Calculated properties

* Zr at the Cu(111)/h-BN interface (coherent, 2 BN layers), A = 0.66 nm² per solute, coincidence lattice of 1:1 surface meshes, azimuthal rotation 0°, BN strained by 0.7% and 0.7%: RPBE+D4 (remark: the same calculation in r2SCAN missed its lab check; an idealized interface, with no sites tried inside the BN) Rice-Wang change in the work of separation per solute atom (negative if embrittling) (solute on the Cu fracture surface) -0.06 eV
* amorphous In-Zn oxide (In:Zn = 1:1), In atom (bonded to 6 O; 3.34 Å from the defect) at interstitial H (charge -1; as a hydroxyl; nearest metals In at 2.5 Å, In at 2.5 Å, In at 2.7 Å, Zn at 2.8 Å and In at 2.9 Å): HSE06 on r2SCAN geometries (remark: such values missed their lab check, which had only other elements; a learned potential made the glass; it may ionize in a larger cell; metals trap two of the electrons, and in HSE06 such forms are almost never as stable as charge +1) quadrupole coupling C_Q of ¹¹⁵In 157 MHz
* non-crystalline In–Ga–Zn oxide with [In]:[Ga]:[Zn] = 1:1:2, O atom (bonded to 1 In, 2 Ga and 1 Zn; 3.09 Å from the defect) at interstitial H (charge -1; as H on metal; nearest metals Ga at 1.7 Å, Zn at 2.2 Å, In at 2.2 Å, Zn at 2.8 Å and In at 3.1 Å): HSE06 on r2SCAN geometries (remark: such values missed their lab check; a learned potential made the glass; usually not the lowest form at this charge) quadrupole coupling C_Q of ¹⁷O 1.32 MHz
* bare tetragonal W2N(001), of the β-Mo2N type, etch step *NH + HCl(g) → Cl (on 2 W) + *NH-H (HCl splitting its H-Cl bond; once the site has reacted with 1 HCl), 1.46 nm^2 surface supercell: rev-vdW-DF2//r2SCAN+rVV10 (remark: not checked against measurements; its electronic state is in doubt; the product is barely a minimum; the reference surface relaxed to a lower form; the surface is metastable, as it has a lower form) reaction energy (from the separated reactants to the product) -0.91 eV
* hydroxylated wurtzite ZnO(10-10) with 3.0 terminal OH, 3.0 bridging OH and 3.0 H2O per nm², C atom (in C4H10AlO; bonded to 3 H and C; one of 2 alike) of the adsorbed product of the step O-H* + AlMe2(OiPr) → O-AlMe(OiPr)* + CH4, coverage 0.75 × 10¹⁴ cm⁻²: r2SCAN on r2SCAN+rVV10 geometries (remark: the product may have lower forms) Bader charge of C (ground state) 0.06 e, Bader charge of C (with the core hole, counting its charge) -1.13 e, adsorbate's gain of Bader electrons with the core hole (which overstates the charge transfer) 0.09
* Ni5Al3 (Cmmm), randomly placed Ni atoms on Al sites, 6.2 per 100 lattice sites, or 17% of the Al sites, begun with parallel moments: LDA on PBEsol geometries mean size of an atom's magnetic moment 0.00 μB, largest size of an atom's magnetic moment 0.04 μB
* subsurface sulfur occupying an interstitial position in Pd(111), S in its lowest-energy position at 2.15–4.3 Å depth, 1.7 atoms nm⁻²: rev-vdW-DF2 height of S above the clean surface's top atoms -3.22 Å, distance from S to the nearest Pd 2.16 Å, Bader charge of S 0.07 e
* m-HfO2, substitutional Ag on the Hf site (AgHf), charge +2, spin 1/2, about C1 symmetry, nucleus: O with 3 Hf at 2.15 to 2.21 Å, with the most spin: DD-PBE0 on HSE06 geometries isotropic ¹⁷O hyperfine coupling a -45.6 MHz, axial ¹⁷O hyperfine coupling b (A∥ = a + 2b) -117 MHz, quadrupole coupling eQVzz/h of ¹⁷O -12.6 MHz, net spin on the atom (in its Voronoi cell) 0.760 electrons
* nitrogen vacancy (V_N) in the vicinity of the Al2SiO5/GaN(0001) interface, d = 0.8 Å into GaN, interface 2: N-polar GaN(000-1)/Al2SiO5: TASK (remark: one site in one model; includes a wider rearrangement of the stack; the same calculation in HSE06 missed its lab check) transition level above valence band of GaN (+3/+1) 0.22 eV, transition level above valence band of GaN (+1/-1) 3.05 eV
* 4H-SiC, Cl-P pair (ClC–PC), 4H polytype, charge -1, spin 1/2, on the hexagonal site of C and the quasi-cubic site of C, about C1 symmetry, nucleus: P with 4 Si at 2.10 to 2.15 Å, part of the defect, 4.85 Å from the atom with the most spin: PBEsol on HSE06 geometries (remark: probably depends on the cell's size; the isotropic part lacks core polarization; in a test radical the isotropic part was over 25% off the all-electron value) isotropic ³¹P hyperfine coupling a -0.47 MHz, axial ³¹P hyperfine coupling b (A∥ = a + 2b) 0.09 MHz
* bilayer of PtSSe (S-Pt-Se from the bottom) on PtSe2 in AbC CaB stacking, sites labeled bottom to top, uppercase for anions and lowercase for cations, strained to the same lattice parameter: HSE06-D3(BJ) on r2SCAN+rVV10 geometries (remark: not checked against measurements; sensitive to the layer spacing, which this method didn't relax) energy relative to AbC AbC stacking 234.73 meV per unit cell
* BAs:Si (F-43m, [Si] = 1.1×10²¹ cm⁻³, 3.12% of the B sublattice), neutral dopants on a regular lattice, r2SCAN cell of the dopant-free crystal, SOC off: r2SCAN (remark: not checked against measurements) Fermi level above the conduction band edge (undoped host with as many electrons in rigid bands) 0.301 eV, density of states at the Fermi level (undoped host with as many electrons in rigid bands) 6.7e+21 per eV per cm³